Simulation summary

Task: estimate the r²SCAN result for interstitial F at the Σ3 (111)[1-10] STGB in CsCl-structured RuAl (areal solute density 1.62 atoms/nm²) (remark: not checked against measurements).
Answer: ΔE_seg, most stable site, referenced to the like site in bulk RuAl (negative for binding) -2.42 eV